- orthorhombic BaTiO (space group No. 63): DFT (r2SCAN) (remark: the magnetic order is undecided) highest magnetic moment on any atom 0.09 μB, magnetisation μ0M 0.00 T, abs(P(EF)) 1 %, energy change from FM to the most stable non-FM ordering 3 meV per magnetic atom
- tetragonal Co8Ir2Pd9Sn (space group No. 123): DFT (r2SCAN) (remark: the magnetic order is undecided) highest magnetic moment on any atom 2.20 μB, magnetisation μ0M 0.00 T, abs(P(EF)) 0.00 %, energy change from FM to the most stable non-FM ordering -4 meV per magnetic atom
- orthorhombic TaVGe2 (space group No. 71): DFT (r2SCAN) highest magnetic moment on any atom 0.85 μB, magnetisation μ0M 0.00 T, abs(P(EF)) 0.00 %, energy change from FM to the most stable non-FM ordering -26 meV per magnetic atom
- monoclinic Mg2CrAu (space group No. 11): DFT (r2SCAN) highest magnetic moment on any atom 3.19 μB, magnetisation μ0M 0.00 T, abs(P(EF)) 0.00 %
- orthorhombic BaMnSc2S5 (space group No. 63): DFT (r2SCAN) highest magnetic moment on any atom 3.90 μB, magnetisation μ0M 0.00 T, energy change from FM to the most stable non-FM ordering -82 meV per magnetic atom
- orthorhombic CuBe4O5 (space group No. 40): r²SCAN+U highest magnetic moment on any atom 0.64 μB, magnetisation μ0M 0.00 T, energy change from FM to the most stable non-FM ordering -27 meV per magnetic atom
- monoclinic NbMnAuSnSi (space group No. 11): DFT (r2SCAN) highest magnetic moment on any atom 3.46 μB, magnetisation μ0M 0.00 T, abs(P(EF)) 0.00 %, energy change from FM to the most stable non-FM ordering -30 meV per magnetic atom
- triclinic BaBiCuF7 (space group No. 1): DFT (r2SCAN) highest magnetic moment on any atom 0.75 μB, magnetisation μ0M 0.00 T, energy change from FM to the most stable non-FM ordering -12 meV per magnetic atom